Calculated properties

| Formula | Space group | Theory | Result |
|---|---|---|---|
| Hf₅TaN₆ | C2/m | r2SCAN meta-GGA | NN Hf–N separation 2.23 Å; NN Ta–N separation 2.27 Å |
| Na₂PtSe₃ | C2/m | r2SCAN meta-GGA | NN Pt–Se separation 2.53 Å; NN Na–Se separation 2.84 Å |
| Ru₅AlGe₄ | P4/mmm | r2SCAN meta-GGA | NN Ru–Ge separation 2.54 Å; NN Ru–Al separation 2.62 Å |
| Na₃Sr₂PaSe₆ | C2/m | r2SCAN+rVV10 | NN Pa–Se separation 2.78 Å; NN Na–Se separation 2.97 Å; NN Sr–Se separation 3.06 Å |
| Cs₃AuBrF | P2₁/m | r2SCAN+rVV10 | NN Cs–F separation 2.69 Å; NN Cs–Br separation 3.52 Å; NN Cs–Au separation 3.57 Å |
| yttrium orthoaluminate | Cmcm | r2SCAN meta-GGA | NN Al–O separation 1.73 Å; NN Y–O separation 2.23 Å |
| CaLa₅Se₈ | I4̄ | r2SCAN+rVV10 | NN Ca–Se separation 2.99 Å; NN La–Se separation 3.03 Å |
| Na₃Cr₄F₁₂ | R3̄ | r2SCAN+U | NN Cr–F separation 1.93 Å; NN Na–F separation 2.23 Å |
| Ta₄Pd₃Te₁₆ | C2/m | r2SCAN+rVV10 | NN Ta–Te separation 2.65 Å; NN Pd–Te separation 2.68 Å |
| KBeAlH6 | P312 | r2SCAN meta-GGA | NN Be–H separation 1.63 Å; NN Al–H separation 1.73 Å; NN K–H separation 2.51 Å |
| Y2CuTiS5 | Cmc21 | r2SCAN meta-GGA | NN Cu–S separation 2.23 Å; NN Ti–S separation 2.34 Å; NN Y–S separation 2.78 Å |
| Co₅Zn | C2/m | r2SCAN meta-GGA | NN Co–Co separation 2.41 Å; NN Co–Zn separation 2.53 Å |
| SrPdIn₃ | I4mm | r2SCAN meta-GGA | NN Pd–In separation 2.64 Å; NN Sr–In separation 3.51 Å |
| Be₃Mn₄Ge₃O₁₂S | P4̄3n | r2SCAN+U | NN Be–O separation 1.64 Å; NN Ge–O separation 1.75 Å; NN Mn–O separation 2.06 Å; NN Mn–S separation 2.45 Å |
| C2H18CdN2O12S2 | P-1 | r2SCAN+rVV10 | NN H–O separation 0.98 Å; NN N–H separation 1.03 Å; NN H–C separation 1.09 Å; NN S–O separation 1.48 Å; NN Cd–O separation 2.28 Å |
| SrCuGe | P6̄m2 | r2SCAN meta-GGA | NN Cu–Ge separation 2.41 Å; NN Sr–Cu separation 3.34 Å |
| YCu₂O₄ | C2/c | r2SCAN meta-GGA | NN Cu–O separation 1.84 Å; NN Y–O separation 2.36 Å |
| Zr₃C₂ | C2/m | r2SCAN meta-GGA | NN Zr–C separation 2.28 Å |
| TlPaCl₅ | C2/c | r2SCAN+rVV10 | NN Pa–Cl separation 2.58 Å; NN Tl–Cl separation 3.19 Å |
| HfNi₇P₂ | I4/mmm | r2SCAN meta-GGA | NN Ni–P separation 2.24 Å; NN Hf–Ni separation 2.60 Å |
| LuPd2Si | Pnma | r2SCAN meta-GGA | NN Pd–Si separation 2.46 Å; NN Lu–Si separation 2.90 Å |
| Sr₂CoGaO₅ | Cmc2₁ | r2SCAN+U | NN Co–O separation 1.79 Å; NN Ga–O separation 1.82 Å; NN Sr–O separation 2.50 Å |
| C₁₂H₂₄MnN₁₀O₈ | P1̄ | r2SCAN+rVV10 | NN O–H separation 0.98 Å; NN C–H separation 1.08 Å; NN N–N separation 1.31 Å; NN C–N separation 1.33 Å; NN C–C separation 1.39 Å; NN Mn–O separation 2.13 Å |
| Ba₄CaCu₂Fe₄F₂₈ | C2 | r2SCAN+U | NN Cu–F separation 1.76 Å; NN Fe–F separation 1.83 Å; NN Ca–F separation 2.27 Å; NN Ba–F separation 2.53 Å |
| Ce2Ru2Pb | Cmmm | r2SCAN meta-GGA | NN Ce–Ru separation 2.71 Å; NN Ru–Pb separation 2.80 Å |
| Sc₂MgGa | P4/mmm | r2SCAN meta-GGA | NN Sc–Ga separation 2.92 Å; NN Sc–Mg separation 3.07 Å |
| Rb₂VTe₃ | P1̄ | r2SCAN+rVV10 | NN V–Te separation 2.49 Å; NN Rb–Te separation 3.59 Å |
| PbNpBr₆ | C2/m | r2SCAN+rVV10 | NN Np–Br separation 2.75 Å; NN Pb–Br separation 3.00 Å |
| RbCd₃(CO₃)₄ | R32 | r2SCAN meta-GGA | NN C–O separation 1.27 Å; NN Cd–O separation 2.22 Å; NN Rb–O separation 2.76 Å |
| KHg2InS4 | I222 | r2SCAN+rVV10 | NN Hg–S separation 2.36 Å; NN In–S separation 2.48 Å; NN K–S separation 3.39 Å |
| Y₃Pd₄Ge₄ | Immm | r2SCAN meta-GGA | NN Pd–Ge separation 2.44 Å; NN Y–Pd separation 3.10 Å; NN Y–Ge separation 3.14 Å |
| NaNiCo2F8 | Cmmm | r2SCAN+U | NN Co–F separation 1.91 Å; NN Ni–F separation 1.99 Å; NN Na–F separation 2.18 Å |